Simulation summary

formula  space group  system  method  remark  result
HfMn3  P3m1  (10-10) surface  RPBE  on the Hf2Mn side of (10−10), next to Hf and Mn  dissociation barrier of adsorbed N$_{2}$ (RPBE) 0.90 eV; final-state energy E$_{FS}$ for N$_{2}$ dissociation (adjacent fragments, RPBE) -3.54 eV
CaMnC(100) surface  P4$_{2}$/nnm, No. 134  -  RPBE  on the second side of (100), next to Ca and Mn  dissociation barrier of adsorbed N$_{2}$ (RPBE) 1.35 eV; E$_{TS}$ for N$_{2}$ dissociation in RPBE -0.403 eV; final-state energy E$_{FS}$ for N$_{2}$ dissociation (adjacent fragments, RPBE) -3.73 eV
Ni$_{7}$Si$_{3}$(510) surface  C2/m, No. 12  -  RPBE  on (510), next to Ni and Si  dissociation barrier of adsorbed N$_{2}$ (RPBE) 2.86 eV; RPBE activation energy for N$_{2}$ dissociation from the gas phase 2.62 eV; final-state energy E$_{FS}$ for N$_{2}$ dissociation (adjacent fragments, RPBE) 1.37 eV; E$_{TS}$ for N$_{2}$ dissociation in RPBE 2.622 eV
YMgCo$_{2}$Ni$_{2}$(011) surface  Imm2, No. 44  -  RPBE  on the second side of (011), next to Co, Ni and Y  dissociation barrier of adsorbed N$_{2}$ (RPBE) 0.85 eV; E$_{TS}$ for N$_{2}$ dissociation in RPBE 0.014 eV
Ti$_{4}$NH$_{3}$(0001) surface  R$\bar{3}$m, No. 166  -  RPBE  on the Ti side of (0001), next to Ti  dissociation barrier of adsorbed N$_{2}$ (RPBE) 0.89 eV; final-state energy E$_{FS}$ for N$_{2}$ dissociation (adjacent fragments, RPBE) -5.11 eV
ZrMoSi(101) surface  Pnma, No. 62  -  RPBE  on (101), next to Mo and Zr  dissociation barrier of adsorbed N$_{2}$ (RPBE) 1.20 eV; final-state energy E$_{FS}$ for N$_{2}$ dissociation (adjacent fragments, RPBE) -4.10 eV
B2 ZrZn(100) surface  -  -  RPBE  on the Zr side of (100), next to Zr  dissociation barrier of adsorbed N$_{2}$ (RPBE) 0.60 eV; final-state energy E$_{FS}$ for N$_{2}$ dissociation (adjacent fragments, RPBE) -4.93 eV; E$_{TS}$ for N$_{2}$ dissociation in RPBE -3.099 eV
Hf$_{3}$TiN$_{2}$(001) surface  Amm2, No. 38  -  RPBE  on the Ti side of (001), next to Hf and Ti  dissociation barrier of adsorbed N$_{2}$ (RPBE) 0.88 eV; final-state energy E$_{FS}$ for N$_{2}$ dissociation (adjacent fragments, RPBE) -3.73 eV
Ca$_{2}$Rh$_{3}$Si(10$\bar{1}$1) surface  R$\bar{3}$m, No. 166  -  RPBE  on (10−11), next to Ca and Rh  dissociation barrier of adsorbed N$_{2}$ (RPBE) 2.62 eV; RPBE activation energy for N$_{2}$ dissociation from the gas phase 1.73 eV; final-state energy E$_{FS}$ for N$_{2}$ dissociation (adjacent fragments, RPBE) 1.20 eV; E$_{TS}$ for N$_{2}$ dissociation in RPBE 1.734 eV